Simulation summary

According to DFT (r2SCAN), an O atom (bonded to 3 In and 1 Ga; 3.88 Å from the defect) at an O vacancy holding two H (charge +2; as one H on metal and a hydroxyl; the missing O was bonded to 4 In; nearest metals In at 2.1 Å, In at 2.2 Å, In at 2.3 Å, In at 2.6 Å and In at 3.6 Å) in amorphous indium gallium oxide with an atomic In:Ga ratio of 2:1 (remark: such values missed their lab check; a learned potential made the glass) has a ¹⁷O C_Q of 1.52 MHz and a quadrupolar asymmetry parameter η$_Q$ of 0.48. At the LAK on r2SCAN geometries level, an O atom (bonded to 2 Ga and 1 Zn; 2.13 Å from the defect) at an O vacancy holding two H (charge +2; as one H on metal and a hydroxyl; the missing O was bonded to 2 Ga and 2 Zn; nearest metals Ga at 1.8 Å, Zn at 2.6 Å, Zn at 2.9 Å, Ga at 3.0 Å and Zn at 3.1 Å) in amorphous gallium zinc oxide with an atomic Ga:Zn ratio of 1:1 (remark: such values missed their lab check; a learned potential made the glass) shows a ¹⁷O C_Q of 3.83 MHz. According to HSE06 on r2SCAN geometries, an O atom (of a hydroxyl; neighbours In at 2.18 Å (which has 6 O), In at 2.35 Å (6 O), In at 2.36 Å (6 O); H at 0.974 Å; 0.97 Å from the defect) at interstitial H (charge +1; as a hydroxyl; nearest metals In at 2.7 Å, In at 2.8 Å, In at 2.9 Å, In at 2.9 Å and In at 3.0 Å) in a-In–Ga–Zn–O with cation ratio In:Ga:Zn = 2:3:1 (remark: such values missed their lab check; a learned potential made the glass) has a ¹⁷O C_Q of -5.93 MHz and a quadrupolar asymmetry parameter η$_Q$ of 0.86. At the LAK on r2SCAN geometries level, an O atom (bonded to 4 In; 3.08 Å from the defect) at interstitial H (charge +1; as a hydroxyl; nearest metals Zn at 2.3 Å, Zn at 2.6 Å, Zn at 2.7 Å, In at 2.8 Å and In at 2.8 Å) in amorphous In-Ga-Zn oxide (In:Ga:Zn = 4:2:3) (remark: such values missed their lab check; a learned potential made the glass) shows a ¹⁷O C_Q of -2.01 MHz. At the LAK on r2SCAN geometries level, an O atom (neighbours Ga at 1.85 Å (which has 4 O), Ga at 1.89 Å (4 O), Zn at 2.03 Å (4 O); 2.53 Å from the defect) at an O vacancy (charge +2; the missing O was bonded to 1 In, 1 Ga and 1 Zn; nearest metals Zn at 2.4 Å, In at 2.5 Å, Ga at 2.7 Å, Zn at 3.0 Å and In at 3.2 Å) in low-density amorphous InGaZnO$_4$ (5.53 g/cm³) (remark: such values missed their lab check; a learned potential made the glass) shows a ¹⁷O C_Q of 4.37 MHz and a quadrupolar asymmetry parameter η$_Q$ of 0.18. At the HSE06 on r2SCAN geometries level, an O atom (bonded to 1 In and 2 Ga; 3.38 Å from the defect) at an O vacancy (charge +2; the missing O was bonded to 1 Ga and 3 Zn; nearest metals Zn at 2.1 Å, Zn at 2.4 Å, Ga at 2.5 Å, Ga at 2.9 Å and Zn at 3.2 Å) in a-In–Ga–Zn–O with cation ratio In:Ga:Zn = 1:3:6 (remark: such values missed their lab check; a learned potential made the glass; the structure isn't a minimum in HSE06; includes a lasting rearrangement of the glass) shows a ¹⁷O C_Q of 5.01 MHz. According to DFT (r2SCAN), an O atom (bonded to 3 In and 1 Zn; 3.73 Å from the defect) at interstitial H (charge +1; as a hydroxyl; nearest metals Zn at 2.7 Å, In at 2.7 Å, In at 2.9 Å, Zn at 3.0 Å and In at 3.2 Å) in amorphous indium zinc oxide with an atomic In:Zn ratio of 2:1 (remark: such values missed their lab check; a learned potential made the glass; the sign means little, as η is near 1) has a ¹⁷O C_Q of -2.30 MHz and a quadrupolar asymmetry parameter η$_Q$ of 0.95. At the r2SCAN with semicore states level, an O atom (bonded to 3 Ga at 1.84 to 1.88 Å) in amorphous indium gallium oxide with an atomic In:Ga ratio of 1:2 (defect-free, quenched sample 1) (remark: such values missed their lab check; a learned potential made the glass) shows a ¹⁷O C_Q of 6.07 MHz. According to HSE06 on r2SCAN geometries, an O atom (bonded to 2 In, 1 Ga and 1 Zn; 3.17 Å from the defect) at interstitial H (charge -1; as H on metal; nearest metals Zn at 1.6 Å, Zn at 1.7 Å, Ga at 2.8 Å, Zn at 3.3 Å and Ga at 3.3 Å) in a-In–Ga–Zn–O with cation ratio In:Ga:Zn = 2:1:2 (remark: such values missed their lab check; a learned potential made the glass; usually not the lowest form at this charge) has a ¹⁷O C_Q of -1.90 MHz. At the LAK on r2SCAN geometries level, an O atom (bonded to 4 Zn; 3.08 Å from the defect) at interstitial H (charge -1; as H on metal; nearest metals Zn at 1.6 Å, Zn at 1.8 Å, Zn at 1.9 Å, Zn at 3.3 Å and Zn at 3.4 Å) in amorphous Ga-Zn oxide (Ga:Zn = 1:5) (remark: such values missed their lab check; a learned potential made the glass; usually not the lowest form at this charge) shows a ¹⁷O C_Q of 1.43 MHz. At the LAK on r2SCAN geometries level, an O atom (bonded to 4 In; 3.51 Å from the defect) at interstitial H (charge -1; as a hydroxyl; nearest metals In at 2.6 Å, In at 2.7 Å, In at 2.8 Å, In at 2.9 Å and In at 3.1 Å) in amorphous indium gallium oxide with an atomic In:Ga ratio of 3:1 (remark: such values missed their lab check; a learned potential made the glass; it may ionize in a larger cell; metals trap two of the electrons, and in HSE06 such forms are almost never as stable as charge +1; the sign means little, as η is near 1) shows a ¹⁷O C_Q of -1.92 MHz. At the DFT (r2SCAN) level, an O atom (bonded to 2 In and 1 Ga; 3.44 Å from the defect) at interstitial H (charge -1; as H on metal; nearest metals In at 1.8 Å, In at 2.6 Å, In at 3.2 Å, In at 3.4 Å and Ga at 3.4 Å) in a-In–Ga–Zn–O with cation ratio In:Ga:Zn = 1:2:1 (remark: such values missed their lab check; a learned potential made the glass; usually not the lowest form at this charge) shows a ¹⁷O C_Q of 4.22 MHz and a quadrupolar asymmetry parameter η$_Q$ of 0.85. At the HSE06 on r2SCAN geometries level, an O atom (bonded to 2 In and 2 Zn; 3.02 Å from the defect) at an O vacancy (charge +2; the missing O was bonded to 3 In and 1 Zn; nearest metals In at 2.4 Å, In at 2.5 Å, Zn at 2.7 Å, In at 2.9 Å and Zn at 3.1 Å) in a-In–Ga–Zn–O with cation ratio In:Ga:Zn = 5:1:6 (remark: such values missed their lab check; a learned potential made the glass) shows a ¹⁷O C_Q of -2.95 MHz. At the HSE06 on r2SCAN geometries level, an O atom (bonded to 4 In; 2.91 Å from the defect) at an O vacancy holding one H (charge -1; as H on metal; the missing O was bonded to 3 In; nearest metals In at 1.9 Å, In at 2.0 Å, In at 2.4 Å, In at 2.7 Å and Zn at 4.0 Å) in amorphous indium zinc oxide with an atomic In:Zn ratio of 5:1 (remark: such values missed their lab check; a learned potential made the glass; the structure isn't a minimum in HSE06; it may ionize in a larger cell; metals trap two of the electrons, and in HSE06 such forms are almost never as stable as charge +1; the sign means little, as η is near 1) shows a ¹⁷O C_Q of -1.34 MHz. At the HSE06 on r2SCAN geometries level, an O atom (bonded to 3 Ga; 2.98 Å from the defect) at an O vacancy (charge 0; the missing O was bonded to 4 Ga; nearest metals Ga at 1.5 Å, Ga at 1.8 Å, Ga at 2.3 Å, Ga at 2.3 Å and Ga at 3.4 Å) in Ga$_2$O$_3$ in the amorphous phase (remark: such values missed their lab check; a learned potential made the glass) shows a ¹⁷O C_Q of 5.69 MHz. According to LAK on r2SCAN geometries, an O atom (bonded to 3 In and 1 Zn; 3.08 Å from the defect) at an O vacancy holding one H (charge -1; as H on metal; the missing O was bonded to 1 In and 2 Zn; nearest metals Zn at 1.9 Å, Zn at 2.3 Å, Zn at 2.9 Å, In at 2.9 Å and Zn at 3.3 Å) in a-In–Ga–Zn–O with cation ratio In:Ga:Zn = 1:1:2 (remark: such values missed their lab check; a learned potential made the glass; it may ionize in a larger cell; metals trap two of the electrons, and in HSE06 such forms are almost never as stable as charge +1; includes a lasting rearrangement of the glass) has a ¹⁷O C_Q of -2.23 MHz. According to DFT (r2SCAN), an O atom (bonded to 1 Ga and 2 Zn; 3.32 Å from the defect) at an O vacancy (charge 0; the missing O was bonded to 3 Ga; nearest metals Ga at 1.4 Å, Ga at 1.6 Å, Ga at 2.3 Å, Ga at 3.4 Å and Zn at 3.4 Å) in amorphous gallium zinc oxide with an atomic Ga:Zn ratio of 2:1 (remark: such values missed their lab check; a learned potential made the glass; the sign means little, as η is near 1) has a ¹⁷O C_Q of -3.99 MHz and a quadrupolar asymmetry parameter η$_Q$ of 0.93. At the HSE06 on r2SCAN geometries level, an O atom (bonded to 2 In and 1 Ga; 3.56 Å from the defect) at interstitial H (charge +1; as a hydroxyl; nearest metals In at 2.6 Å, Ga at 2.6 Å, In at 2.8 Å, In at 3.1 Å and In at 3.1 Å) in a-In–Ga–Zn–O with cation ratio In:Ga:Zn = 3:2:1 (remark: such values missed their lab check; a learned potential made the glass; includes a lasting rearrangement of the glass) shows a ¹⁷O C_Q of 5.40 MHz. According to LAK on r2SCAN geometries, an O atom (bonded to 3 Ga; 3.98 Å from the defect) at interstitial H (charge -1; as H on metal; nearest metals Ga at 1.7 Å, Ga at 1.8 Å, Ga at 2.3 Å, Ga at 2.8 Å and In at 3.3 Å) in amorphous indium gallium oxide with an atomic In:Ga ratio of 1:5 (remark: such values missed their lab check; a learned potential made the glass; usually not the lowest form at this charge) has a ¹⁷O C_Q of 5.18 MHz. At the LAK on r2SCAN geometries level, an O atom (bonded to 5 In; to 4 In without the defect; 3.98 Å from the defect) at interstitial H (charge +1; as a hydroxyl; nearest metals In at 2.6 Å, In at 2.6 Å, In at 2.9 Å, In at 3.0 Å and In at 3.2 Å) in In$_2$O$_3$ in the amorphous phase (remark: such values missed their lab check; a learned potential made the glass) shows a ¹⁷O C_Q of -1.81 MHz. At the HSE06 on r2SCAN geometries level, an O atom (bonded to 1 In and 2 Ga; 2.88 Å from the defect) at an O vacancy holding two H (charge 0; as two H on metals; the missing O was bonded to 1 In and 2 Ga; nearest metals Ga at 2.1 Å, Ga at 2.4 Å, In at 2.5 Å, Ga at 2.9 Å and Ga at 3.3 Å) in a-In–Ga–Zn–O with cation ratio In:Ga:Zn = 1:4:1 (remark: such values missed their lab check; a learned potential made the glass) shows a ¹⁷O C_Q of 4.30 MHz. According to DFT (r2SCAN), an O atom (bonded to 3 In and 1 Zn; to 2 In and 2 Zn without the defect; 3.84 Å from the defect) at interstitial H (charge +1; as a hydroxyl; nearest metals Zn at 2.5 Å, Zn at 2.5 Å, In at 2.7 Å, In at 2.9 Å and Zn at 3.1 Å) in amorphous indium zinc oxide with an atomic In:Zn ratio of 1:2 (remark: such values missed their lab check; a learned potential made the glass; includes a lasting rearrangement of the glass) has a ¹⁷O C_Q of 2.93 MHz and a quadrupolar asymmetry parameter η$_Q$ of 0.25. At the DFT (r2SCAN) level, an O atom (bonded to 3 In; 2.53 Å from the defect) at an O vacancy holding two H (charge +2; as one H on metal and a hydroxyl; the missing O was bonded to 3 In; nearest metals In at 1.8 Å, In at 2.3 Å, In at 2.3 Å, In at 3.2 Å and In at 3.6 Å) in a-In–Ga–Zn–O with cation ratio In:Ga:Zn = 10:1:1 (remark: such values missed their lab check; a learned potential made the glass) shows a ¹⁷O C_Q of 3.31 MHz and a quadrupolar asymmetry parameter η$_Q$ of 0.89. At the r2SCAN with semicore states level, an O atom (bonded to 2 In and 2 Zn at 2.01 to 2.22 Å) in a-In–Ga–Zn–O with cation ratio In:Ga:Zn = 4:1:1 (defect-free, quenched sample 2) (remark: such values missed their lab check; a learned potential made the glass) shows a ¹⁷O C_Q of -2.02 MHz. At the HSE06 on r2SCAN geometries level, an O atom (bonded to 3 In; 2.95 Å from the defect) at an O vacancy (charge +2; the missing O was bonded to 1 In, 1 Ga and 1 Zn; nearest metals Ga at 2.1 Å, Zn at 2.1 Å, In at 2.3 Å, In at 3.7 Å and In at 3.8 Å) in a-In–Ga–Zn–O with cation ratio In:Ga:Zn = 2:1:1 (remark: such values missed their lab check; a learned potential made the glass) shows a ¹⁷O C_Q of 5.66 MHz. At the DFT (r2SCAN) level, an O atom (bonded to 3 In and 1 Ga at 1.86 to 2.39 Å) in a-In–Ga–Zn–O with cation ratio In:Ga:Zn = 5:1:3 (defect-free, quenched sample 2) (remark: such values missed their lab check; a learned potential made the glass; the sign means little, as η is near 1) shows a ¹⁷O C_Q of -1.75 MHz and a quadrupolar asymmetry parameter η$_Q$ of 0.93. At the DFT (r2SCAN) level, an O atom (bonded to 2 In and 2 Zn at 1.95 to 2.40 Å) in amorphous In-Ga-Zn oxide (In:Ga:Zn = 1:1:4) (defect-free, quenched sample 3) (remark: such values missed their lab check; a learned potential made the glass) shows a ¹⁷O C_Q of -3.27 MHz and a quadrupolar asymmetry parameter η$_Q$ of 0.81. According to DFT (r2SCAN), an O atom (bonded to 4 Zn; 3.59 Å from the defect) at an O vacancy holding one H (charge +1; as H on metal; the missing O was bonded to 1 In and 3 Zn; nearest metals Zn at 1.9 Å, Zn at 2.0 Å, In at 2.3 Å, Zn at 2.4 Å and Zn at 3.1 Å) in amorphous In-Zn oxide (In:Zn = 1:3) (remark: such values missed their lab check; a learned potential made the glass) has a ¹⁷O C_Q of -1.32 MHz and a quadrupolar asymmetry parameter η$_Q$ of 0.61. At the HSE06 on r2SCAN geometries level, an O atom (bonded to 1 In and 3 Zn; 3.15 Å from the defect) at an O vacancy holding one H (charge -1; as H on metal; the missing O was bonded to 4 Zn; nearest metals Zn at 1.8 Å, Zn at 1.9 Å, Zn at 2.4 Å, Zn at 2.6 Å and Zn at 3.2 Å) in amorphous indium zinc oxide with an atomic In:Zn ratio of 1:5 (remark: such values missed their lab check; a learned potential made the glass; it may ionize in a larger cell; metals trap two of the electrons, and in HSE06 such forms are almost never as stable as charge +1) shows a ¹⁷O C_Q of -2.21 MHz. At the LAK on r2SCAN geometries level, an O atom (bonded to 2 In and 1 Ga; to 2 In, 1 Ga and 1 Zn without the defect; 2.85 Å from the defect) at interstitial H (charge +1; as a hydroxyl; nearest metals Zn at 2.4 Å, Zn at 2.5 Å, Ga at 2.6 Å, Zn at 2.7 Å and In at 2.7 Å) in a-In–Ga–Zn–O with cation ratio In:Ga:Zn = 1:3:2 (remark: such values missed their lab check; a learned potential made the glass) shows a ¹⁷O C_Q of 3.55 MHz. At the LAK on r2SCAN geometries level, an O atom (bonded to 3 In and 1 Ga; 2.84 Å from the defect) at interstitial H (charge -1; as a hydroxyl; nearest metals Zn at 2.3 Å, Zn at 2.5 Å, In at 2.5 Å, In at 2.8 Å and Ga at 3.0 Å) in a-In–Ga–Zn–O with cation ratio In:Ga:Zn = 3:1:1 (remark: such values missed their lab check; a learned potential made the glass; metals trap two of the electrons, and in HSE06 such forms are almost never as stable as charge +1; includes a lasting rearrangement of the glass) shows a ¹⁷O C_Q of -2.32 MHz. According to DFT (r2SCAN), an O atom (bonded to 2 In and 1 Ga; 3.15 Å from the defect) at an O vacancy (charge 0; the missing O was bonded to 2 In, 1 Ga and 1 Zn; nearest metals In at 1.9 Å, In at 2.2 Å, Ga at 2.4 Å, Zn at 3.0 Å and Zn at 3.4 Å) in a-In–Ga–Zn–O with cation ratio In:Ga:Zn = 2:1:3 (remark: such values missed their lab check; a learned potential made the glass; includes a lasting rearrangement of the glass; the sign means little, as η is near 1) has a ¹⁷O C_Q of -4.50 MHz and a quadrupolar asymmetry parameter η$_Q$ of 0.91.